Simulation summary

monoclinic Cd4HfSnO8 (P2/m), +1% biaxial strain in the (010) plane | GGA-PBE | effective mass of electrons: 0.17 m0
Rb2SnF6 (P-3m1), on the lattice of Rb2GeF6 | SCAN | effective mass of electrons: 0.70 m0
trigonal Al3PAs2 (P3m1) | r2SCAN meta-GGA | effective mass of electrons: 0.32 m0
tetragonal AgLi3H8N4 (I-4), +1.5% biaxial strain in the (001) plane | GGA-PBEsol | effective mass of electrons: 0.51 m0
ZrSn2SSe5 (P3m1) | DFT-LDA (remark: doubtful: the gap is so narrow that the bands may be inverted) | effective mass of electrons: 0.42 m0
HfZr3O8 (P-4m2), -0.8% biaxial strain in the (001) plane | GGA-PBEsol | effective mass of electrons: 0.85 m0
monoclinic GaAl3B2As6 (Cm), -1% biaxial strain in the (001) plane | DFT-LDA | effective mass of electrons: 0.21 m0
GeSi4 (R3m), +1.12% shear strain between [11-20] and [1-100] | GGA-PBEsol (remark: doubtful) | effective mass of electrons: 0.27 m0
trigonal ordered Ge0.0625Si0.9375 (P3m1) | GGA-PBEsol (remark: doubtful: the gap is so narrow that the bands may be inverted) | effective mass of electrons: 0.28 m0
WO3 (P4/nmm), -0.5% biaxial strain in the (100) plane | GGA-PBEsol (remark: doubtful) | effective mass of electrons: 0.24 m0 [expt.: unstrained WO3 (P21/c): electron mass 0.9 m_e (298 K, approximate value)]
B3NP2 (P3m1), +1.5% uniaxial strain along [11-20], other dimensions held | GGA-PBEsol | effective mass of electrons: 0.29 m0
tetragonal Al2TaNbO8 (I-4) | LAK | effective mass of electrons: 3.27 m0